Calculated properties

| compound | symmetry | case | method | E_form [eV atom⁻¹] |
|---|---|---|---|---|
| TiVN2 | F-43m | no spin | r²SCAN | -1.6 |